First-principles data

PBEsol ΔSCF on r2SCAN+rVV10 geometries gives a C atom (bonded to 2 H and C, and to Ru of the surface; one of 2 alike) of intact adsorbed C2H4 on (0001) face of ruthenium with 25% of its hcp hollows filled by oxygen in a 2×2 superstructure (coverage 0.99 × 10¹⁴ cm⁻²) (remark: not checked against measurements) a core-level C 1s binding-energy shift (relative to C bonded to 2 H and C in gaseous C2H4, after adding the adsorbate-free surface's work function) of -2.04 eV. transition-state theory on optB88-vdW//r2SCAN+rVV10 predicts that the reaction O-[C3H9Si]* + Hf(NMe2)4 → O-Hf(NMe2)3* + [C3H9Si]NMe2 (Hf(NMe2)4 = tetrakis(dimethylamido)hafnium) at a full inhibitor layer of (dimethylamino)trimethylsilane (bound by SiMe3(NMe2) + H* → SiC3H9* + C2H7N; 3.4 per nm²), less one molecule per cell, on amorphous TiO2 with 4.1×10¹⁴ OH/cm² (surface cell area 1.46 nm², p = 10 Pa) (remark: not checked against measurements; an unconfirmed saddle; one patch of a glass that a learned potential made; with estimated vibrations) has a log10 of the net rate per site in s⁻¹, ignoring competing reactions (150 °C) of -17.2, a log10 of the net rate per site in s⁻¹, ignoring competing reactions (250 °C) of -15.1 and a log10 of the net rate per site in s⁻¹, ignoring competing reactions (350 °C) of -13.7. DFT (r2SCAN) gives an O atom (of a hydroxyl; neighbours Zn at 1.98 Å (which has 3 O), In at 2.18 Å (5 O), Zn at 2.21 Å (5 O); H at 1.012 Å; 1.01 Å from the defect) at an O vacancy holding two H (charge +2; as one H on metal and a hydroxyl; the missing O was bonded to 1 In and 3 Zn; nearest metals Zn at 1.9 Å, Zn at 1.9 Å, In at 2.4 Å, Zn at 2.5 Å and Zn at 3.0 Å) in amorphous In-Zn mixed oxide with a molar In-to-Zn ratio of 1:3 (remark: not checked against measurements; a learned potential made the glass; without the cell's charged background, about 0.2 eV higher per unit of positive charge; with the core hole its sign may differ) an initial-state O 1s binding-energy shift (relative to its element's mean in the defect-free film) of 0.66 eV and an initial-state O 1s binding-energy shift (relative to the same atom without the defect) of 0.84 eV. HSE06-D3(BJ)//r2SCAN+rVV10 predicts that the etch step (*O)SiF3 + NH3(g) → *OH + SiF3(NH2)(g) (NH3 breaking the last Si-O back bond; once the site has reacted with 2 HF) on amorphous SiO2 with 4.1 OH per nm² (at the Si that starts bonded to F at 1.56, F at 1.57, F at 1.57 and O at 1.60 Å, whose 1.60 Å bond breaks, 1.45 nm² cell) (remark: not checked against measurements; one patch of a glass that a learned potential made; one site of one small amorphous model; the surface is metastable, as it has a lower form) has an adsorption energy before reaction (negative if bound) of -0.92 eV, a reaction energy (from the separated reactants to the separated products) of 0.52 eV, a reaction energy (from the separated reactants to the adsorbed products, before desorption) of -0.02 eV and a desorption energy of the gaseous product of 0.55 eV. r2SCAN ΔSCF predicts that a Ga atom (neighbours O at 1.88, 1.89, 1.93, 1.93 and 2.06 Å; nearest metal Zn at 2.96 Å; 2.49 Å from the defect) at interstitial H (charge +1; as a hydroxyl; nearest metals Ga at 2.3 Å, In at 2.5 Å, Ga at 2.5 Å, Zn at 2.6 Å and Ga at 2.7 Å) in a-InGaZnO4 (cooling rate 270 K/ps) (remark: not checked against measurements; a learned potential made the glass; without the cell's charged background, about 0.2 eV higher per unit of positive charge) has a core-level Ga 2p binding-energy shift (relative to its element's mean in the defect-free film) of 0.02 eV. r2SCAN-D4/SMD//B3LYP-D4 with no outer waters predicts that the aqueous-phase conversion of [Ga(H2O)6]³⁺ to [Ga(C2H4NO2)(H2O)4]²⁺ by uptake of C2H4NO2⁻ and loss of 2 H2O (ligand, in any protonation state: glycinate) (remark: the same calculation in ωB97M-V/SMD missed its lab check; the method's mean absolute error on like measurements is 8.8 log units) has a log10 of the binding constant at 25 °C of 21.9. HSE06 ΔSCF on r2SCAN+rVV10 geometries gives an Al atom (in C2H6AlO; bonded to O and C, and to 2 O of the surface) of the adsorbed product of the step O-AlEt2* + H2O → O-AlEt(OH)* + C2H6 (earlier: AlEt3 monomer binds at O-H and loses Et as C2H6) on hydroxylated α-Al2O3(0001), with 15.3 bridging OH per nm² (coverage 0.73 per nm²) (remark: its lab check passed, but had no case like this; the product may have lower forms) a core-level Al 2p3/2 binding-energy shift (relative to the substrate's own line) of 0.05 eV. r2SCAN+rVV10 gives non-polar orthorhombic (Pbcn) HfO2 with Sn on 3.12% of the cation sites and uncompensated vacancies on 1.56% of the O sites (stress-free, one quasi-random Hf31SnO63 cell) an effective coordination number of Sn of 4.5, a mean bond length of Sn of 2.207 Å, an effective coordination number of Hf of 5.8, a mean bond length of Hf of 2.078 Å, an effective coordination number of O of 2.9 and a mean bond length of O of 2.080 Å. r2SCAN+rVV10 gives Zn single atom on pristine 1T-phase TiS2 monolayer, free-standing (as adsorbed, periodic sheet model with 48 atoms) a work function (on the atom's side) of 5.25 eV. DFT (r2SCAN) gives an O atom (bonded to 1 In, 1 Ga and 2 Zn; 3.03 Å from the defect) at an O vacancy holding two H (charge 0; as two H on metals; the missing O was bonded to 2 In and 2 Zn; nearest metals Zn at 2.1 Å, Zn at 2.2 Å, In at 2.2 Å, In at 2.5 Å and Zn at 3.5 Å) in amorphous multicomponent oxide with In, Ga and Zn cations in a mole ratio of 1:1:2 (remark: such values missed their lab check; a learned potential made the glass) a quadrupole coupling C_Q of ¹⁷O of 3.84 MHz and a field-gradient asymmetry η of 0.53. RPBE//rev-vdW-DF2 gives cleavage of fluorine from surface-bound SiH2F, with SiH2 and F both staying adsorbed, on NiSi2(111) terminated by silicon (remark: not checked against measurements) a reaction energy (each species adsorbed separately) of -0.04 eV. DFT (PBEsol) gives Hf-site Mo in monoclinic hafnium oxide (defect charge of +2) a distance from Mo to O (the 4th to 5th nearest O) of 2.02 Å, a stretching force constant between Mo and O (the 4th to 5th nearest O) of 4.6 eV/Å², a distance from Mo to O (the 6th nearest O) of 2.15 Å, a stretching force constant between Mo and O (the 6th nearest O) of 1.1 eV/Å², a distance from Mo to O (the 7th nearest O) of 2.23 Å and a stretching force constant between Mo and O (the 7th nearest O) of -2.4 eV/Å².